At the PBEsol ΔSCF on r²SCAN geometries level, the mean line of the regular W atoms inside the electrode in a stack of amorphous Al<sub>2</sub>O<sub>3</sub> MIM capacitor with W(110) electrodes (remark: one small model of the interface; the stack has a lower, rebuilt form) shows a W 4f7/2 core-electron binding energy (CEBE) from the Fermi level, with one-line calibration to experiment of 31.14 eV.
At the PBEsol ΔSCF on r²SCAN+rVV10 geometries level, a surface W atom (bonded to 10 W, and to Se of the adsorbate; level with the adsorbate-free surface's top heavy atom; one of 3 alike) beside reacted H2Se (split into Se (on W) and 2 × H (on W)) on clean W(110) (coverage 0.88 per nm²) (remark: its lab check passed, but had no case like this; other products may be lower) shows an E<sub>B</sub>(W 4f7/2) (E<sub>F</sub> = 0, calibrated to one experimental line) of 31.24 eV and a W 4f7/2 relative binding energy (substrate line set to zero) of -0.15 eV.
At the RPBE ΔSCF on r²SCAN+rVV10 geometries level, a W atom (bonded to 6 F, and to Al of the surface) of intact adsorbed WF6 on bare Al(111) (coverage 0.91 per nm²) (remark: its lab check passed, but had no case like this; partly dissociated, with a bond stretched by over 18%; its calibration, in a metal, may not carry over; at best metastable, as a reacted form is lower; about the mean of a spin-split line; less sure for a transition metal in a compound) shows an E<sub>B</sub>(W 4f7/2) (E<sub>F</sub> = 0, calibrated to one experimental line) of 33.23 eV.
According to HSE06 ΔSCF on r²SCAN+rVV10 geometries, a W atom (in Cl2OW; bonded to O and 2 Cl, and to 2 O of the surface) of reacted WOCl4 (split into Cl2OW (on Al and O) and 2 × Cl (on Al)) on clean (0001) face of Al<sub>2</sub>O<sub>3</sub> in the alpha phase (coverage 0.73 per nm²) (remark: its lab check passed, but had no case like this; its calibration, in a metal, may not carry over; other products may be lower; less sure, as electrons probably drifted into a level that the hole pulls down; less sure for a transition metal in a compound) has a W 4f7/2 BE (vs. E<sub>vac</sub> of the adsorbate-free surface, one-point calibration to experiment) of 41.12 eV.
According to HSE06 ΔSCF on r²SCAN+rVV10 geometries, a W atom (in F5W; bonded to 5 F, and to O of the surface) of the adsorbed product of the step O-H* + WF6 → O-WF5* + HF on (010) β-Ga<sub>2</sub>O<sub>3</sub> hydroxylated to 5.8 bridging and 5.8 terminal OH/nm² (coverage 0.73 per nm²) (remark: its lab check passed, but had no case like this; its calibration, in a metal, may not carry over; the product may have lower forms; less sure, as electrons probably drifted into a level that the hole pulls down; functionals disagree widely; less sure for a transition metal in a compound) has a W 4f7/2 BE (vs. E<sub>vac</sub> of the adsorbate-free surface, one-point calibration to experiment) of 43.09 eV.
At the HSE06 ΔSCF on r²SCAN+rVV10 geometries level, a W atom (bonded to 6 F, and to O of the surface) of intact adsorbed WF6 on bare monoclinic ZrO2(-111) (coverage 0.75 per nm²) (remark: its lab check passed, but had no case like this; its calibration, in a metal, may not carry over; at best metastable, as a reacted form is lower; less sure, as electrons probably drifted into a level that the hole pulls down; functionals disagree widely; less sure for a transition metal in a compound) shows a W 4f7/2 BE (vs. E<sub>vac</sub> of the adsorbate-free surface, one-point calibration to experiment) of 43.38 eV.
At the r²SCAN ΔSCF on r²SCAN+rVV10 geometries level, a W atom (in C8H19N2OW; bonded to 2 N and O, and to 2 O of the surface) of the adsorbed product of the step O-W(NtBu)2(NMe2)* + H2O → O-W(NtBu)2(OH)* + HNMe2 (earlier: W(NtBu)2(NMe2)2 binds at O-H and loses NMe2 as HNMe2) on amorphous InGaZnO4 with 6.9 OH per nm² (coverage 0.86 per nm²) (remark: its lab check passed, but had no case like this; one small patch, and a learned potential made the glass; the surface is metastable, as it has a lower form; its calibration, in a metal, may not carry over; the product may have lower forms; less sure for a transition metal in a compound) shows a W 4f7/2 BE (vs. E<sub>vac</sub> of the adsorbate-free surface, one-point calibration to experiment) of 38.97 eV.
According to PBEsol ΔSCF on r²SCAN geometries, a W atom (bonded to 1 H at 1.84 Å and 11 W at 2.67 to 3.19 Å; bonded to the added H; 3.2 Å into the electrode from the electrode's outer plane that the polarization points away from) at interstitial H (3.1 Å into the electrode from the electrode's outer plane that the polarization points away from) in a stack of orthorhombic Hf0.5Zr0.5O2 between W(001) electrodes with 6.0 more O per nm² (remark: atoms' shifts narrowly missed their lab check; one small model of the interface; the stack has a lower, rebuilt form) has a W 4f7/2 core-electron binding energy (CEBE) from the Fermi level, with one-line calibration to experiment of 31.07 eV, a W 4f XPS peak shift on the binding-energy scale, measured from the mean position inside the defect-free electrode of 0.03 eV, a W 4f binding energy shift due to initial-state effects, relative to the line averaged over the electrode interior before the defect is introduced of 0.04 eV and a screening contribution to the W 4f binding-energy shift, referenced to the average inside the electrode of the defect-free stack of -0.01 eV.
At the r²SCAN ΔSCF on r²SCAN+rVV10 geometries level, a W atom (bonded to 6 F, and to N and Ta of the surface) of intact adsorbed WF6 on uncovered, distorted (100) face of TaN in its cubic phase (coverage 0.65 per nm²) (remark: its lab check passed, but had no case like this; the thin slab distorts; the surface is metastable, as it has a lower form; a lower magnetic state wasn't used; the slab is probably too thin, so it may be 0.4 eV off; its calibration, in a metal, may not carry over; a bond of the surface opens; less sure for a transition metal in a compound) shows an E<sub>B</sub>(W 4f7/2) (E<sub>F</sub> = 0, calibrated to one experimental line) of 33.50 eV.